crystal  symmetry  functional  remark  Ca3Ag3PSb2–Ca3Au3PSb2 mixing energy (P-62m endmembers as reference) [meV atom⁻¹]
Ca3AgAu2PSb2  Amm2  DFT (PBEsol)  doubtful: the cell and its end members may not have kept one structure  -1.480